{"compound": "PdAuAgGa", "space_group": "I-4m2", "method": "DFT-PBEsol", "remark": "without LO-TO splitting", "top optical phonon [cm-1]": 187}
{"compound": "MgRuPdIn", "space_group": "F-43m", "system": "-1.6% biaxial strain in the (111) plane", "method": "optB88-vdW", "density of states within about 0.2 eV of the Fermi level [states/eV per atom]": 0.446, "mean Fermi velocity [10⁵ m/s]": 5.254, "energy relative to the unstrained cell [meV/atom]": 6.989, "mean in-plane stress, positive in tension [GPa]": -4.419}